Compound  Space group  System  Method  Remark  Result  observed
SiGe  C2/c, monoclinic  -  r2SCAN  -  hole effective mass (harmonic mean over directions) 0.159 m_0  -
tungsten disulphide  -  2D form, ε$_{biax}$ = +0.5% in plane  PBEsol  -  hole effective mass (harmonic mean over directions) 0.400 m_0; strain energy per atom 0.739 meV per atom; mean normal membrane stress (tension positive) 0.920 N/m  -
GeSi$_{2}$N$_{4}$  Pm, monoclinic  uniaxially strained by -1.5% along [100]  PBEsol  -  hole effective mass (harmonic mean over directions) 1.150 m_0; strain energy per atom 2.050 meV per atom; uniaxial normal stress (compression negative) -3.789 GPa  -
Hf$_{2}$SnO$_{6}$  P$\bar{3}$m1, trigonal  keeping the Hf$_{2}$TiO$_{6}$ lattice  PBEsol  -  hole effective mass (harmonic mean over directions) 0.940 m_0  -
ZrSi5N8  I-4  -  GLLB-SC  doubtful  hole effective mass (harmonic mean over directions) 1.842 m_0  -
InB3N4  Imm2  -  r2SCAN  doubtful  hole effective mass (harmonic mean over directions) 0.547 m_0  -
MgZn7S8  P3m1  +2% biaxial strain in the (0001) plane  PBE  -  hole effective mass (harmonic mean over directions) 0.405 m_0; strain energy per atom 6.302 meV per atom; direction-averaged in-plane stress σ$_{ip}$ (positive for tension) 2.529 GPa  -
trigonal elemental selenium  -  +2% strain along the [0001] axis, no transverse cell relaxation  PBE+D3(BJ)  doubtful: the gap is so narrow that the bands may be inverted  hole effective mass (harmonic mean over directions) 0.213 m_0  unstrained Se (trigonal, P3121): hole mass = 1.4 m_e (density-of-states)
Sr2HfTiO6  Amm2  +1.5% biaxial strain in the (001) plane  LDA  doubtful  hole effective mass (harmonic mean over directions) 1.472 m_0  -
WMo$_{3}$S$_{8}$  P$\bar{6}$m2, hexagonal  (0001) plane strained biaxially by +1%, remaining dimensions unchanged  optB88-vdW  -  hole effective mass (harmonic mean over directions) 0.695 m_0  -
tetragonal BaTiO3  P4mm  -3% uniaxial strain along [001]  LDA  -  hole effective mass (harmonic mean over directions) 1.176 m_0  -
monoclinic Li$_{2}$MnO$_{3}$  -  uniaxially strained by -0.8% along [010]  PBE+U  doubtful  hole effective mass (harmonic mean over directions) 1.953 m_0  -
Ga$_{5}$PAs$_{4}$  R3m, rhombohedral  +0.5% (0001) biaxial strain  PBEsol  -  hole effective mass (harmonic mean over directions) 0.092 m_0; strain energy per atom 0.471 meV per atom; direction-averaged in-plane stress σ$_{ip}$ (positive for tension) 0.821 GPa  -
TlO$_{4}$Cl  F$\bar{4}$3m, cubic  (110) plane strained biaxially by +2.25%, remaining dimensions unchanged  r2SCAN  doubtful  hole effective mass (harmonic mean over directions) 3.721 m_0  -
Pb$_{4}$Se$_{3}$Te  C2/m, monoclinic  (100) plane strained biaxially by +1.5%, remaining dimensions unchanged  PBEsol  doubtful  hole effective mass (harmonic mean over directions) 0.117 m_0  -
Tl$_{2}$Al$_{2}$SSe$_{3}$  P3m1, trigonal  -2.4% strain along the [1$\bar{1}$00] axis, no transverse cell relaxation  PBEsol+D3  -  hole effective mass (harmonic mean over directions) 0.375 m_0  -
Ruddlesden-Popper distrontium stannate  I4/mmm, tetragonal  +2% (001) biaxial strain  r2SCAN  -  hole effective mass (harmonic mean over directions) 1.408 m_0; strain energy per atom 7.721 meV per atom; direction-averaged in-plane stress σ$_{ip}$ (positive for tension) 4.210 GPa  -
SrAl2HfO6  I-42m  -  AM05  -  hole effective mass (harmonic mean over directions) 0.983 m_0  -
GeZrO$_{3}$  I4/m, tetragonal  at a pressure of 1.5 GPa  rev-vdW-DF2  doubtful  hole effective mass (harmonic mean over directions) 1.845 m_0  -
ScInAlN$_{3}$  I4mm, tetragonal  -  PBEsol  -  hole effective mass (harmonic mean over directions) 0.591 m_0  -
InSc$_{3}$N$_{4}$  Pmm2, orthorhombic  +1% (001) biaxial strain  PBE  doubtful  hole effective mass (harmonic mean over directions) 0.406 m_0  -
berlinite aluminum orthophosphate  P3$_{2}$21, trigonal  -  RPBE  doubtful  hole effective mass (harmonic mean over directions) 3.958 m_0  -
Mg$_{4}$ZnO$_{5}$  I4/mmm, tetragonal  -  PBE  -  hole effective mass (harmonic mean over directions) 0.859 m_0  -
BiSbSeTe2  -  sheet  rSCAN  -  hole effective mass (harmonic mean over directions) 0.314 m_0  -